Simulation summary

Crystal	Symmetry	System	Method	Result
intermetallic Sc₂ZrAl₅(100)	I4/mmm, no. 139	thickness t = 8.2 Å	mBEEF	vacuum work function 3.94 eV
hafnium niobium molybdenum carbide HfNb₂MoC₄	C2/m, no. 12	(010) surface plane, thickness t = 4.7 Å	r²SCAN+SOC	density of electronic states g(E) within roughly 0.2 eV on either side of the Fermi level 0.544 states/eV per atom